Computed values

Within r2SCAN, Ag$_2$MgGeS$_4$ (space group I$\bar{4}$, no. 82) (remark: doubtful) is found to have a hole conductivity effective mass (directional harmonic mean) of 0.839 m0.

Within HSE06, CsNO$_3$ (space group R3m, no. 160) (remark: doubtful) is found to have a hole conductivity effective mass (directional harmonic mean) of 9.120 m0.

Within PBEsol, HfSnO$_3$ (space group R3m, no. 160) is found to have a hole conductivity effective mass (directional harmonic mean) of 0.908 m0, an arithmetic mean of the Voigt and Reuss shear moduli of 54.09 GPa, an isotropic Young's modulus in the Voigt–Reuss–Hill (VRH) scheme of 142.3 GPa, a C$_{11}$ of 243.6 GPa and a C$_{12}$ of 123.1 GPa.

RbSe$_3$Br (space group R3m, no. 160) was studied in LAK (remark: doubtful), where its hole conductivity effective mass (directional harmonic mean) equals 2.560 m0.

Within LDA, Sc$_3$BiSe$_6$ (space group Pm, no. 6) (remark: doubtful) is found to have a hole conductivity effective mass (directional harmonic mean) of 0.708 m0.

Within PBEsol, Ga$_7$NAs$_6$ (space group R3, no. 146) (remark: doubtful: the gap is so narrow that the bands may be inverted) is found to have a hole conductivity effective mass (directional harmonic mean) of 0.056 m0.

In$_5$NP$_3$As (space group Imm2, no. 44) was studied in r²SCAN+D3(BJ) (remark: doubtful: the gap is so narrow that the bands may be inverted), where its hole conductivity effective mass (directional harmonic mean) equals 0.079 m0.

Within HLE16, KSrHgSb (space group F-43m) is found to have a hole conductivity effective mass (directional harmonic mean) of 0.533 m0.

SnHfGe$_2$O$_8$ (space group Cmmm, no. 65) was studied in r2SCAN, where its hole conductivity effective mass (directional harmonic mean) equals 1.561 m0.

Ag$_2$CsFrTe$_2$ (space group P$\bar{3}$m1, no. 164) was studied in MVS, where its hole conductivity effective mass (directional harmonic mean) equals 0.291 m0.

Within LDA, Zn$_4$BeSSe$_4$ (space group R3m, no. 160) is found to have a hole conductivity effective mass (directional harmonic mean) of 0.273 m0.

PtMnH$_6$ (space group R$\bar{3}$, no. 148) was studied in r²SCAN+rVV10, where its hole conductivity effective mass (directional harmonic mean) equals 0.458 m0 and its largest single-site spin moment (m$_{max}$) equals 4.108 Bohr magnetons.

Within LDA, AlPS$_4$ (space group I$\bar{4}$, no. 82) (remark: doubtful) is found to have a hole conductivity effective mass (directional harmonic mean) of 0.968 m0.

Within r2SCAN, BaHN (space group I4mm) is found to have a hole conductivity effective mass (directional harmonic mean) of 0.798 m0.

Within PBEsol, Mg$_2$RaS$_2$O (space group Immm, no. 71) is found to have a hole conductivity effective mass (directional harmonic mean) of 0.556 m0, an arithmetic mean of the Voigt and Reuss shear moduli of 33.49 GPa, an isotropic Young's modulus in the Voigt–Reuss–Hill (VRH) scheme of 85.44 GPa, a Voigt-Reuss-Hill Poisson ratio ν$_{VRH}$ of 0.275 and a longitudinal wave velocity of the polycrystalline aggregate of 4.754 km/s.

Within r2SCAN, NbYS$_4$ (space group C2/c, no. 15) is found to have a hole conductivity effective mass (directional harmonic mean) of 0.442 m0.

Within r²SCAN+D3(BJ), AuCu$_3$F$_8$ (space group C2/m, no. 12) (remark: not the ground state; doubtful) is found to have a hole conductivity effective mass (directional harmonic mean) of 5.640 m0.

Within rMS-RPBEl, LiCaP (space group P6$_3$/mmc, no. 194) is found to have a hole conductivity effective mass (directional harmonic mean) of 0.314 m0.

Within AK13, AgCuY$_2$Se$_4$ (space group Cm, no. 8) is found to have a hole conductivity effective mass (directional harmonic mean) of 1.094 m0.

K2RbSc3Se6 (space group Cm) was studied in r2SCAN (remark: doubtful), where its hole conductivity effective mass (directional harmonic mean) equals 0.491 m0.

LiNa$_3$H$_4$Te$_4$ (space group P1, no. 1) was studied in r2SCAN (remark: doubtful), where its hole conductivity effective mass (directional harmonic mean) equals 0.958 m0, its arithmetic mean of the Voigt and Reuss shear moduli equals 2.64 GPa, its isotropic Young's modulus in the Voigt–Reuss–Hill (VRH) scheme equals 7.27 GPa, its Voigt-Reuss-Hill Poisson ratio ν$_{VRH}$ equals 0.380 and its longitudinal wave velocity of the polycrystalline aggregate equals 2.192 km/s.

GeSi$_6$C$_7$ (space group R3m, no. 160) was studied in TASK, where its hole conductivity effective mass (directional harmonic mean) equals 0.570 m0.

Within r²SCAN+D3(BJ), AgAuAl2O4 (space group P-6m2) is found to have a hole conductivity effective mass (directional harmonic mean) of 0.469 m0.

Within PBEsol, Zn$_2$HgSSe$_2$ (space group Cm, no. 8) is found to have a hole conductivity effective mass (directional harmonic mean) of 0.142 m0, an arithmetic mean of the Voigt and Reuss shear moduli of 24.27 GPa, an isotropic Young's modulus in the Voigt–Reuss–Hill (VRH) scheme of 64.58 GPa, a Voigt-Reuss-Hill Poisson ratio ν$_{VRH}$ of 0.331 and a longitudinal wave velocity of the polycrystalline aggregate of 3.919 km/s.